crystal  symmetry  case  functional  remark  result
Ca4 P1 Sn1  P4/mmm  -  GGA-PBEsol  -  density of electronic states g(E) within roughly 0.2 eV on either side of the Fermi level 0.437 states/eV per atom; shear modulus (VRH average) 22.39 GPa; E_VRH 56.48 GPa; c11 68.48 GPa; c12 32.90 GPa; c13 16.72 GPa
KSrBr3  Cmcm  -  HSE  -  V/N 36.4 A^3/atom
Co3 Pd1  P63/mmc  (10-10) face, 8.9 Å thick film  HISS  -  density of electronic states g(E) within roughly 0.2 eV on either side of the Fermi level 0.190 states/eV per atom; spin polarization around the Fermi energy 7.91 %
Cr1 Ge1 Mn2 N1  I4/mcm  -  GGA-PBEsol  doubtful  magnetization M 0.19 μB per atom